DFT results

beta-Ga<sub>2</sub>O<sub>3</sub> in C2/m, #12, Pd incorporated on the Ga sublattice (Pd<sub>Ga</sub>), octahedral Ga site, +1 charge state, free-carrier scattering neglected, directionally averaged | r2SCAN + T-matrix and Boltzmann transport (remark: this method missed its lab check on dopants that give free carriers; the defect's scattering is probably a little low) | κ<sub>L</sub> at 300 K with 1 × 10¹⁷ defects/cm³: 18.7 W/(m·K) | κ<sub>lat</sub>(300 K) at a defect concentration of 1×10¹⁸ cm⁻³: 18.7 W/(m·K) | k<sub>L</sub> (300 K, defect conc. 1e19 cm⁻³): 18.6 W/(m·K) | lattice heat conductivity for 1 × 10²⁰ defects per cubic centimetre at 300 K: 17.7 W/(m·K) | phononic thermal conductivity at 300 K with 1 × 10²¹ defects per cubic centimetre: 13.1 W/(m·K)
4H-CSi, Mn incorporated on the Si sublattice (Mn<sub>Si</sub>), 4H, site Si_k, q = -1, 2S = 4, n<sub>def</sub> = 1 × 10²⁰ cm⁻³, no phonon-carrier scattering, directional avg. | HSE06 (partly with r2SCAN force constants) + T-matrix and Boltzmann transport (remark: the same calculation in r2SCAN missed its lab check on dopants that give free carriers; the defect's scattering is probably a little low; leaves out scattering by the defect's spin or reorientation; rough, as its electronic state depends on the k-points) | κ<sub>lat</sub> at 300 K with boundary scattering (L = 20 nm): 24.1 W/(m·K) | κ<sub>lat</sub> at 300 K with boundary scattering (L = 100 nm): 48.0 W/(m·K) | κ<sub>lat</sub> at 300 K with boundary scattering (L = 1000 nm): 81.6 W/(m·K)
ZnInGaO4 in R3m, Pb on In's site, ordered model, charge +1, no free-carrier scattering, 1e20 defects/cm³, averaged over directions | HSE06 (partly with r2SCAN force constants) + T-matrix and Boltzmann transport (remark: the same calculation in r2SCAN missed its lab check on dopants that give free carriers; the defect's scattering is probably a little low; the real, disordered material conducts heat much less well) | κ<sub>lat</sub> at 300 K with boundary scattering (L = 20 nm): 5.42 W/(m·K) | κ<sub>lat</sub> at 300 K with boundary scattering (L = 100 nm): 9.35 W/(m·K) | κ<sub>lat</sub> at 300 K with boundary scattering (L = 1000 nm): 15.3 W/(m·K)
bixbyite In<sub>2</sub>O<sub>3</sub> in Ia-3, #206, Co incorporated on the In sublattice (Co<sub>In</sub>), S<sub>6</sub>-symmetry In site, charge +1, N↑ − N↓ = 1, free carriers not scattering phonons | HSE06 (partly with r2SCAN force constants) + T-matrix and Boltzmann transport (remark: the same calculation in r2SCAN missed its lab check on dopants that give free carriers; the defect's scattering is probably a little low; leaves out scattering by the defect's spin or reorientation; the change in the bonds probably reaches beyond the atoms calculated) | κ<sub>L</sub> at 300 K with 1 × 10¹⁷ defects/cm³: 12.8 W/(m·K) | κ<sub>lat</sub>(300 K) at a defect concentration of 1×10¹⁸ cm⁻³: 12.7 W/(m·K) | k<sub>L</sub> (300 K, defect conc. 1e19 cm⁻³): 12.7 W/(m·K) | lattice heat conductivity for 1 × 10²⁰ defects per cubic centimetre at 300 K: 12.0 W/(m·K) | phononic thermal conductivity at 300 K with 1 × 10²¹ defects per cubic centimetre: 9.10 W/(m·K)
OZn, Cr incorporated on the Zn sublattice (Cr<sub>Zn</sub>), defect conc. 1E20/cm3, q = +1, 3 unpaired e⁻, directional avg., excl. free-carrier scattering | HSE06 (partly with r2SCAN force constants) + T-matrix and Boltzmann transport (remark: the same calculation in r2SCAN missed its lab check on dopants that give free carriers; leaves out scattering by the defect's spin or reorientation) | lattice thermal conductivity at 300 K with defect scattering from the mass difference only: 53.4 W/(m·K)